Simulation summary

Eu2Au4GaGe3 (P-4m2) by PBEsol -> energy of formation -0.60 eV/atom
Al5NAs2P2 (R3m) by PET-OMat-S (machine-learned potential) -> energy of formation -0.50 eV/atom
ordered RuAs1.5P0.5 (Pm) by RPA@r²SCAN -> energy of formation -0.49 eV/atom
rocksalt cobalt mononitride by WC (remark: doubtful: it includes the strain energy of another functional's geometry) -> energy of formation 0.36 eV/atom
ScSeO (P-1) by PBEsol -> energy of formation -2.33 eV/atom
Ba2TlNbO6 (R-3) by r2SCAN -> energy of formation -2.65 eV/atom
WTiO4 (I4_1md) by PBEsol -> energy of formation -2.49 eV/atom
ordered InGaS0.5Se2.5 (P-3m1) by rev-vdW-DF2 -> energy of formation -0.46 eV/atom
NbAu2Co (P4/mmm) by PBEsol -> energy of formation 0.18 eV/atom
ordered ScNb3As0.5P1.5 (Amm2) by TM (remark: doubtful: it includes the strain energy of another functional's geometry) -> energy of formation -0.90 eV/atom
Sr2Ca3Pt2 (C2/m) by r2SCAN -> energy of formation -0.67 eV/atom
IrRhCoCu (P3m1) by revTPSS (remark: doubtful: it includes the strain energy of another functional's geometry) -> energy of formation 0.07 eV/atom
Ba8Cu3Au3Zn2 (Fmm2), Fmm2 order with 100% unlike pairs by PBEsol -> energy of formation -0.29 eV/atom
HgInBr4 (P-1) by rev-vdW-DF2 -> energy of formation -0.86 eV/atom
Cu3Au-type VIr3 by WC -> energy of formation -0.49 eV/atom
Ti3Ru4Ni2Al3 (P-3m1), P-3m1 configuration, 67% heteroatomic pairs by PBEsol -> energy of formation -0.73 eV/atom
SrLa2Ni3Ag3 (P-62m) by r2SCAN -> energy of formation -0.14 eV/atom
Na2AgBiS4 (P-42c), P-4 order with 67% unlike pairs by r2SCAN -> energy of formation -0.52 eV/atom
Mg4PdCu3 (P4/mmm) by SevenNet-0 (machine-learned potential) -> energy of formation -0.26 eV/atom
SrTiF6 (strontium hexafluorotitanate) (R-3m) by HSE06 (remark: doubtful: it includes the strain energy of another functional's geometry) -> energy of formation -3.79 eV/atom
PtAgBr6 (C2/m) by mBEEF (remark: doubtful: it includes the strain energy of another functional's geometry) -> energy of formation -0.36 eV/atom
Zr2MnIn (P4/mmm) by SCAN (remark: doubtful: it includes the strain energy of another functional's geometry) -> energy of formation -0.27 eV/atom
Mg3WN4 (I-42m) by RPA@r²SCAN (remark: doubtful: it includes the strain energy of another functional's geometry) -> energy of formation -0.92 eV/atom
WHfO4 (P4/nbm) by rMS-RPBEl (remark: doubtful: it includes the strain energy of another functional's geometry) -> energy of formation -2.13 eV/atom